Computed values

SiCl2OC(CH3)(CHC(CH3)(O)) adsorbed on Ru/Si-terminated CsCl-type RuSi(110) was studied in optB88-vdW//rev-vdW-DF2 (remark: the same calculation in rev-vdW-DF2 missed its lab check), where its formation energy (against CH4(g), H2O(g), SiH4(g), HCl(g) and H2(g)) equals 1.00 eV.

Within r2SCAN+rVV10//rev-vdW-DF2, atomic Si adsorbed on Rh(111) precovered with 9.9 Si per nm² (1.01 nm² cell) (remark: the same calculation in rev-vdW-DF2 missed its lab check on clean surfaces; the slab's lower magnetic state isn't used) is found to have a formation energy (against SiH4(g) and H2(g)) of -0.59 eV and a change in adsorption energy from the clean surface (positive if weaker) of 0.95 eV.

Ru(CH3C(CH)CHC(CH2)CH3)(EtCp) adsorbed on Ru(10-15) was studied in optB88-vdW//rev-vdW-DF2 (remark: the same calculation in rev-vdW-DF2 missed its lab check), where its formation energy (against Ru(s), CH4(g) and H2(g)) equals 9.21 eV.

Cl occupying the oxygen site in a-InGaZnO4 (at an O site originally bonded to In at 2.06 Å, Zn at 2.16 Å, In at 2.21 Å, In at 2.24 Å, Fermi level at the conduction band minimum, against ½Cl2 and ½O2) was studied in DD-PBE0 (remark: a learned potential made the glass; not checked against measurements; one site in one model; includes a lasting rearrangement of the glass), where its formation energy (charge +1) equals 2.22 eV.

Within RPBE//rev-vdW-DF2, atomic H coadsorbed with 9.7 preadsorbed O atoms per nm² on Ir(111) (surface cell area 1.03 nm²) (remark: the same calculation in rev-vdW-DF2 missed its lab check on clean surfaces; the layer rearranges into a higher form than its reference, and a lower one may exist; the search may have missed a lower arrangement of the layer) is found to have a formation energy (against H2(g)) of 0.13 eV and a change in adsorption energy from the clean surface (positive if weaker) of 0.50 eV.

Within RPBE//rev-vdW-DF2, MoO(HCl)NCl3 adsorbed on the Mo/N-terminated (001) surface of β-Mo2N (remark: the same calculation in rev-vdW-DF2 missed its lab check; some starts fell apart, so it may be short-lived) is found to have a formation energy (against Mo(s), HCl(g), NH3(g), H2O(g) and H2(g)) of -2.68 eV.

SiH2OC(CH3)(CHC(CH3)(O)) on Ni(111) was studied in r2SCAN+rVV10//rev-vdW-DF2 (remark: the same calculation in rev-vdW-DF2 missed its lab check; some starts fell apart, so it may be short-lived), where its formation energy (against CH4(g), H2O(g), SiH4(g) and H2(g)) equals 2.74 eV.

Within RPBE//rev-vdW-DF2, cyclo[CCHCHCHCH] in the adsorbed state on the (210) facet of TiSi terminated by silicon (Miller indices for b < c < a) (remark: the same calculation in rev-vdW-DF2 missed its lab check) is found to have a formation energy (against CH4(g) and H2(g)) of 6.47 eV.